DFT results

Ge6 Mg4 Rh7 (space group Im3̄m) by r2SCAN → bulk modulus 146 GPa
MoCoP2 (space group P63/mmc), (10-13) surface, no spin by r2SCAN → surface energy 1.9 J/m2
Co5 Mn1 (space group P6̄2m) by r2SCAN → volume 11 Å³/atom
Cu2 Er1 Sc1 Te4 (space group P3m1) by the study of doping limits (r²SCAN+rVV10, against HSE06's band edges) → n-type doping limit below the conduction-band bottom 1.04 eV
SrPd4Bi2 (space group P42/mnm) by r2SCAN → volume 21 Å³/atom
Cu1 Si2 Ti2 (space group C2/m) by r2SCAN → shear modulus 86 GPa, Young's modulus 219 GPa
Li1 O4 Si1 Y1 (space group P2₁/c) by r2SCAN → density 3.76 g/cm³, energy above competing phases -8 meV/atom, cohesive energy 6.36 eV/atom
O8 Si2 V3 (space group Cmce) by r2SCAN → formation energy -2.8 eV/atom